DFT results

| Compound | Space group | Case | Theory | Remark | Result |
|---|---|---|---|---|---|
| SmRuAsO | P4/nmm | - | r2SCAN | - | pressure coefficient dω/dp of the highest optical phonon 3.9 cm-1/GPa; Grüneisen parameter γi of the highest-wavenumber mode 0.87; lowest mode Grüneisen constant from 50 cm-1 upwards 0.6; K 107 GPa |
| ZnRh2O4 | Fd-3m | - | r2SCAN | - | specific heat at constant volume at 298 K 0.385 J/g·K |
| gold | Fm3̄m | - | r2SCAN | - | per-axis rms displacement of Au atoms from equilibrium at 0 K 0.036 Å |
| CsB3H8 | Cmcm | electrons | r2SCAN + spin-orbit coupling | - | (PF/τ)_max (300 K) 18 ×10¹⁰ W/(m K² s); (PF/τ)_max (600 K) 37 ×10¹⁰ W/(m K² s); (PF/τ)_max (900 K) 47 ×10¹⁰ W/(m K² s) |
| Cd₂ZnTe₃ (cadmium zinc telluride) | Cc | - | r2SCAN+rVV10 and r2SCAN | - | piezoelectric stress coefficient e33 maximized over crystal orientation 0.07 C/m2; highest longitudinal piezoelectric charge constant d 1.5 pC/N; largest shear piezoelectric strain coefficient 2.7 pC/N; magnitude of the hydrostatic piezoelectric coefficient dh 0.1 pC/N; longitudinal piezoelectric g constant maximised over direction 15.9 mV m/N; highest thickness coupling coefficient k_t² 0.1 % |
| Sr₂Pd₃Sn₄Ge (strontium palladium tin germanide) | P4̄m2 | - | r2SCAN | - | first-neighbor distance r(Pd–Sn) 2.63 Å; first-neighbor distance r(Sn–Ge) 2.76 Å; first-neighbor distance r(Sr–Sn) 3.50 Å |
| KLi₆IrO₆ (potassium lithium iridium oxide) | R3̄m | - | HSE06 | - | high-frequency dielectric constant ε∞ 3.73; refraction index 1.93; birefringence Δn 0.029; sub-bandgap reflectance 0.101; electronic polarizability αe 15.5 Å³ per formula unit |
| SrLaAgTe₂S | Cmcm | p-type carriers | r2SCAN + spin-orbit coupling | - | Seebeck coefficient at 900 K and a carrier concentration of 1e+18 cm⁻³ 635 μV K⁻¹; Seebeck coefficient at 900 K and a carrier concentration of 1e+19 cm⁻³ 445 μV K⁻¹; Seebeck coefficient at 900 K and a carrier concentration of 1e+20 cm⁻³ 257 μV K⁻¹; Seebeck coefficient at 900 K and a carrier concentration of 1e+21 cm⁻³ 107 μV K⁻¹ |
| AgHf2(PO4)3 | R-3c | - | r2SCAN | - | percentage lattice strain Δa/a at 1% volume dilatation 0.26; percent change in lattice parameter c per 1% change in volume 0.48 |
| LaAuOS | Cmme | - | r2SCAN | - | maximum phonon wavenumber 522 1/cm; ωLO,max at Γ 522 1/cm; mean phonon frequency 200 1/cm; Debye temperature from the mean lattice vibrational frequency 384 K; largest phonon DOS gap 35 1/cm; zero-point vibrational energy (ZPVE) 37.3 meV/atom |
| Y-Ru-Rh compound Y₆Ru₅Rh | Cmmm | - | r2SCAN | - | ΔEf -0.40 eV per atom |
| Nd₂RhSi₃ (neodymium rhodium silicide) | P6/mmm | - | r2SCAN | - | percentage lattice strain Δa/a at 1% volume dilatation 0.24; percent change in lattice parameter c per 1% change in volume 0.51 |
| sodium tetrachlorocobaltate | Pnma | - | r2SCAN+U | - | per-axis rms displacement of Na atoms from equilibrium at 0 K 0.078 Å; per-axis rms displacement of Co atoms from equilibrium at 0 K 0.054 Å; per-axis rms displacement of Cl atoms from equilibrium at 0 K 0.067 Å |
| ZnInPS | R3m | - | r2SCAN | - | per-axis rms displacement of Zn atoms from equilibrium at 298 K 0.114 Å; per-axis rms displacement of In atoms from equilibrium at 298 K 0.101 Å; per-axis rms displacement of P atoms from equilibrium at 298 K 0.096 Å; per-axis rms displacement of S atoms from equilibrium at 298 K 0.096 Å |
| ordered NiGe₀.₂₅Si₀.₇₅ | P2₁/m | - | PBEsol | - | plasma frequency ωp 5.2 eV; root mean square electron velocity on the Fermi surface 0.69 ×10⁶ m/s; N(EF) for both spins 0.26 per eV per atom; electron–phonon coupling constant λ 0.21; transport electron-phonon coupling constant 0.25; phonon energy at which the cumulative transport electron-phonon coupling reaches half its total 21 meV |
| iridium diselenide | Pnma | electron transport | r2SCAN + spin-orbit coupling | The undoped crystal's own electrons and holes change the coefficient by 10 μV/K or more up to 10²¹ per cm³ at 300 K, up to 10²¹ at 600 K and up to 10²¹ at 900 K, and the second set's often at heavier doping and lower temperature too. Those values, of which some even have their sign reversed, hang on the overlap, and on giving electrons and holes the same relaxation time. r2SCAN can close a real gap. HSE06 gives these bands no gap | Seebeck coefficient at 900 K and a carrier concentration of 1e+18 cm⁻³ 16 μV K⁻¹; Seebeck coefficient at 900 K and a carrier concentration of 1e+19 cm⁻³ 15 μV K⁻¹; Seebeck coefficient at 900 K and a carrier concentration of 1e+20 cm⁻³ 13 μV K⁻¹; Seebeck coefficient at 900 K and a carrier concentration of 1e+21 cm⁻³ -8 μV K⁻¹ |